Computed values

We ran r²SCAN+rVV10 on CaU2O2Cl10 in P-1 and found that its formation energy is -2.22 eV/atom. When cubic Laves phase NdIr₂ is calculated with DFT-r2SCAN, the bulk modulus is 200 GPa. When MnFe₃Pt₅ in Cm is calculated with DFT-r2SCAN, the volume is 14.4 Å³/atom. When Ti₃AlC₄ in Pm-3m is calculated with DFT-r2SCAN, the bulk modulus is 246 GPa. We ran DFT-r2SCAN on ordered ZrGe₀.₇₅Si₀.₂₅ in Pmm2 and found that its magnetic moment is 0.00 μB/atom. When CdSn₄Te₅ in I4/m is calculated with r²SCAN+rVV10, the bulk modulus is 47 GPa. When Ni4CoTe8 in P-3m1 is calculated with DFT-r2SCAN, the volume is 21.9 Å³/atom. When AgTa₃S₆ in P6₃/mcm is calculated with r²SCAN+rVV10, the volume is 19.8 Å³/atom. We ran r²SCAN+rVV10 on ordered In₀.₅Ga₀.₅As in Pmc2₁ and found that its formation energy is -0.38 eV/atom. We ran r²SCAN+rVV10 on the (010) facet of ordered Sc₀.₂₅Al₀.₇₅N in Cm and found that its ionization potential is 5.04 eV. When the (111) facet of HfPt₅Si in P4/mmm is calculated with DFT-r2SCAN, the surface energy is 1.77 J/m2. When V₂Mo₃O₁₂ in P1 is calculated with r²SCAN+U, the volume is 17.2 Å³/atom. When Fe₂B in P-62m is calculated with DFT-r2SCAN, the shear modulus is 123 GPa and the Young's modulus is 309 GPa. As measured, Fe2B (tetragonal, I4/mcm) has a Young's modulus of 294.2 GPa. When Gd₁₅TiO₂₄ in R-3 is calculated with DFT-r2SCAN, the formation energy is -3.67 eV/atom. When YWN₃ in R-3c (spin polarization neglected) is calculated with DFT-r2SCAN, the formation energy is -1.12 eV/atom. We ran DFT-r2SCAN on the (10-14) facet of K₃Cu₃As₂S₆ in R32 (remark: perhaps lowered by a distortion) and found that its surface energy is 0.06 J/m2. We ran r²SCAN+rVV10 on a neutral Se vacancy in Ba2AgAsSe in P63/mmc and found that its change of the net moment by a vacancy is 0.77 μB. We ran DFT-r2SCAN on Cs8HfMo6O24 in C2/m and found that its shear modulus is 9 GPa and its Young's modulus is 25 GPa. We ran DFT-r2SCAN on NaLi₂Ni₂O₄ in C2/m and found that its bulk modulus is 75 GPa. When Mg₃BeS₄ in Pmn2₁ is calculated with DFT-HSE06, the theoretical least direct gap is 4.75 eV, the density is 2.14 g/cm³ and the energy above competing phases is 44 meV/atom. When BiOTe2 in C2 is calculated with DFT-r2SCAN, the volume is 26.7 Å³/atom. We ran DFT-r2SCAN on the (11-20) facet of Ba₂HfTaO₆ in P6₃/mmc (remark: may be polar) and found that its surface energy is 2.83 J/m2. When GeS in P2₁/m is calculated with r²SCAN+rVV10, the energy above competing phases is 37 meV/atom. When LaNb₄S₈ in P6₃/mmc is calculated with DFT-r2SCAN (remark: the magnetic order is undecided), the magnetic moment is 0.04 μB/atom.